First-principles data

r2SCAN molecular dynamics run on surface obtained by adding 11.2 O atoms per nm² to the bare (100) face of TiN, recoil ejection of Ti from the surface, Ti launched straight out along the surface normal, E_recoil = 23.52 eV, 1×Ti-N + 4×Ti-O bonds, 0.42 Å under the highest atom, A = 0.71 nm², T = 0 K, one run finished: restoring force on Ti at 53.42 fs = 1.60 eV/Å, restoring force on Ti at 66.7 fs = 1.61 eV/Å, restoring force on Ti at 81.44 fs = 0.93 eV/Å, restoring force on Ti at 94.71 fs = 0.61 eV/Å, restoring force on Ti at 111.42 fs = 0.48 eV/Å